compound, space group, system, theory, remark, result
Hf2NbSe3Te3, P3m1, +1% biaxial strain in the (0001) plane, DFT-HSE06, -, electronic density of states near the Fermi level (within about 0.2 eV) 0.329 states/eV per atom
Nb2NiPt, P2/m, -, DFT-r2SCAN, -, electronic density of states near the Fermi level (within about 0.2 eV) 0.942 states/eV per atom
Mo2Co, I4/mcm, -, DFT-r2SCAN, -, electronic density of states near the Fermi level (within about 0.2 eV) 0.997 states/eV per atom; Hill shear modulus 119.6 GPa; Young's modulus (Voigt–Reuss–Hill average) 314.1 GPa; elastic stiffness constant C11 431.0 GPa; elastic stiffness constant C12 218.1 GPa; elastic stiffness constant C13 190.0 GPa
BaNiS3, P63/mmc, on the lattice of BaPdS3, DFT-PBEsol, -, electronic density of states near the Fermi level (within about 0.2 eV) 0.306 states/eV per atom
W2TiS2Se4, P3m1, -, DFT-PBEsol, -, electronic density of states near the Fermi level (within about 0.2 eV) 0.236 states/eV per atom
Na2TaBiSe6, R-3, -, DFT (LDA), -, electronic density of states near the Fermi level (within about 0.2 eV) 0.648 states/eV per atom
In2BiSb, P21/m, +1.5% biaxial strain in the (100) plane, DFT-PBEsol, -, electronic density of states near the Fermi level (within about 0.2 eV) 0.373 states/eV per atom; mean in-plane stress σ∥ (positive = tensile) 0.638 GPa
CoReO4, Cmmm, -, DFT-PBEsol, -, electronic density of states near the Fermi level (within about 0.2 eV) 0.394 states/eV per atom
In2Al2NAs3, P3m1, -, DFT-PBEsol, -, electronic density of states near the Fermi level (within about 0.2 eV) 0.114 states/eV per atom
La2Mg5Zn3, C2, -, v2-sregTM, -, electronic density of states near the Fermi level (within about 0.2 eV) 0.789 states/eV per atom
Ti4RuCo4Ni, P4/mmm, -, DFT-PBEsol, -, electronic density of states near the Fermi level (within about 0.2 eV) 0.974 states/eV per atom
FeSn4, P4/mcc, +0.5% biaxial strain in the (001) plane, DFT-HSE06, -, electronic density of states near the Fermi level (within about 0.2 eV) 0.135 states/eV per atom
HfTiNi2Si2, Amm2, +3% biaxial strain in the (001) plane, DFT (LDA), "doubtful: the average over energy may be far from the value at the Fermi level itself, and can even change the other way", electronic density of states near the Fermi level (within about 0.2 eV) 0.657 states/eV per atom
B2 TiRu, Pm-3m, +6.75% shear strain between [110] and [001], DFT (LDA), -, electronic density of states near the Fermi level (within about 0.2 eV) 0.265 states/eV per atom; avg. Fermi velocity vF 7.051 10⁵ m/s
CoPtNi2Si4, Pmm2, -, DFT-r2SCAN, "doubtful: the average over energy may be far from the value at the Fermi level itself, and can even change the other way", electronic density of states near the Fermi level (within about 0.2 eV) 0.194 states/eV per atom
RuBi2, Fm-3m, -, DFT (LDA), -, electronic density of states near the Fermi level (within about 0.2 eV) 0.674 states/eV per atom; avg. Fermi velocity vF 5.688 10⁵ m/s; energy relative to the C2/m phase 96.07 meV per atom
MgIrRhAl, F-43m, "+3% biaxial strain in the (001) plane, other dimensions held", optB88-vdW, -, electronic density of states near the Fermi level (within about 0.2 eV) 0.298 states/eV per atom; avg. Fermi velocity vF 8.528 10⁵ m/s; strain energy 28.93 meV per atom; mean in-plane stress σ∥ (positive = tensile) 10.13 GPa
HfSTe, Aem2, -, v2-sregTM, -, electronic density of states near the Fermi level (within about 0.2 eV) 0.173 states/eV per atom
Sc4PtNi2Sn, R-3m, on the lattice of Sc4PtNi2Ga, DFT-PBEsol, -, electronic density of states near the Fermi level (within about 0.2 eV) 0.703 states/eV per atom; Hill shear modulus 39.24 GPa; Young's modulus (Voigt–Reuss–Hill average) 107.7 GPa; elastic stiffness constant C11 198.1 GPa; elastic stiffness constant C12 123.8 GPa; elastic stiffness constant C13 102.4 GPa
BaCuZnAl, R3m, -, DFT-r2SCAN, -, electronic density of states near the Fermi level (within about 0.2 eV) 0.536 states/eV per atom; avg. Fermi velocity vF 4.762 10⁵ m/s
LaN, Fm-3m, on the lattice of ThN, DFT-PBEsol, -, electronic density of states near the Fermi level (within about 0.2 eV) 0.226 states/eV per atom; avg. Fermi velocity vF 3.753 10⁵ m/s; Hill shear modulus 73.21 GPa; Young's modulus (Voigt–Reuss–Hill average) 191.4 GPa; elastic stiffness constant C11 286.4 GPa; elastic stiffness constant C12 105.0 GPa
NiIn4Ag, P4/mmm, +1% biaxial strain in the (001) plane, DFT (LDA), -, electronic density of states near the Fermi level (within about 0.2 eV) 0.416 states/eV per atom
Sc5Pt4Zn, P4/mmm, -, DFT-r2SCAN, -, electronic density of states near the Fermi level (within about 0.2 eV) 0.511 states/eV per atom
Y2PtZn, P4/mmm, on the lattice of Y2NiZn, AM05, -, electronic density of states near the Fermi level (within about 0.2 eV) 0.635 states/eV per atom; avg. Fermi velocity vF 4.145 10⁵ m/s